Computed values

Compound & System & Theory & Remark & Absolute IR intensity A per cell (E-field perpendicular to the surface) [km/mol] \\
\hline
hydroxylated monoclinic HfO2(-111) slab carrying 2.3 bridging and 2.3 terminal OH groups per square nanometer & band of the O-H stretch of hydrogen-bonded OH bonded to two Hf (the 3rd highest in wavenumber of 3 such; one mode per cell) at the reacting site after the step O-H* + TiCl4 → O-TiCl3* + HCl, lateral cell size 1.3 nm² & rev-vdW-DF2 & not checked against measurements; the product may have lower forms & 25 \\
SiO2(101) (α-cristobalite, 4.9 single silanols/nm²) & band of the bend of OH bonded to Si (one mode per cell) at the reacting site after the step O-H* + HfCp(NMe2)3 → O-Hf(NMe2)3* + CpH, lateral cell size 1.6 nm² & rev-vdW-DF2 & not checked against measurements; the product may have lower forms & 19 \\
2×1-reconstructed (100) face of silicon with each row consisting of identically oriented OH–Si–Si–H dimers & band of the bend of OH bonded to Si (2 modes per cell) at the reacting site before the step O-H* + MoO2Cl2 → O-MoO2Cl* + HCl, lateral cell size 1.2 nm² & rev-vdW-DF2 & not checked against measurements & 37 \\
bare Ru(0001) surface & band of the symmetric C-H stretch of CH3 bonded to Si (one mode per cell) at the reacting site before the step SiMe3* → SiMe2* + Me* (earlier: SiMe3(NMe2) dissociates at its bond to NMe2), lateral cell size 1.0 nm² & GGA-PBEsol & not checked against measurements & 11 \\
amorphous InGaZnO4 with 6.9 OH per nm² & band of the Si-Cl stretch of Cl bonded to Si (the lower in wavenumber of 2 such; one mode per cell) at the reacting site after the step O-Si(SiCl3)Cl2* + H2O → O-Si(SiCl3)Cl(OH)* + HCl (earlier: Si2Cl6 binds at O-H and loses Cl as HCl; SiCl3 = trichlorosilyl), 1.2 nm² cell & GGA-PBEsol & not checked against measurements; one small patch, and a learned potential made the glass; another conformer than in r2SCAN+rVV10; the product may have lower forms & 22 \\
NH2/NH-terminated β-Si3N4(0001) (6.0 NH2 nm⁻², 6.0 NH nm⁻²) & band of the rock of NH2 bonded to two Si (one mode per cell) at the reacting site after the step N-H* + MoF6 → N-MoF5* + HF, lateral cell size 1.5 nm² & r2SCAN+rVV10 & not checked against measurements; other bonds also changed, which the equation doesn't show; the product may have lower forms & 2.6 \\
bare W(110) surface & band of the bend of CH bonded to two C and three W (mixed with the skeletal bend at CH bonded to two C and three W; bend of CH bonded to two C and two W; the 3rd highest in wavenumber of 3 such; one mode per cell) at the reacting site after the step RuCp2 → Ru(C5H5)* + C5H5*, lateral cell size 1.1 nm² & r2SCAN+rVV10 & not checked against measurements; the product may have lower forms & 1.2 \\
hydroxylated α-Al2O3(0001), with 15.3 bridging OH per nm² & band of the bend of OH bonded to two Al and Ru (the 2nd highest in wavenumber of 3 such; one mode per cell) at the reacting site after the step O-H* + RuCp2 → O-Ru(C5H5)* + CpH, 1.4 nm² cell & r2SCAN+rVV10 & not checked against measurements; the product may have lower forms & 22 \\